Calculated properties

When Au3 Mg1 Zn4 (space group Immm, orthorhombic) is calculated with r2SCAN, the interband ε2 (0.5 eV) is 80, the interband ε2 (0.75 eV) is 44, the interband ε2 (1 eV) is 35, the interband ε2 (1.25 eV) is 28, the interband ε2 (1.5 eV) is 22 and the interband ε2 (2 eV) is 13.
We ran r2SCAN on Cu12 Pd3 Pt1 (space group P4/mmm, tetragonal) and found that its interband ε2 (0.5 eV) is 11, its interband ε2 (0.75 eV) is 9.7, its interband ε2 (1 eV) is 18, its interband ε2 (1.25 eV) is 26, its interband ε2 (1.5 eV) is 24 and its interband ε2 (2 eV) is 16.
We ran r2SCAN on Ag1 Hf1 Pd1 (space group I4mm, tetragonal) and found that its interband ε2 (3 eV) is 9.4 and its interband ε2 (5 eV) is 14.
When Ho2 Pb1 Pd2 (space group P4/mbm, tetragonal) is calculated with r2SCAN, the interband ε2 (0.5 eV) is 48, the interband ε2 (0.75 eV) is 45, the interband ε2 (1 eV) is 41, the interband ε2 (1.25 eV) is 24, the interband ε2 (1.5 eV) is 18 and the interband ε2 (2 eV) is 18.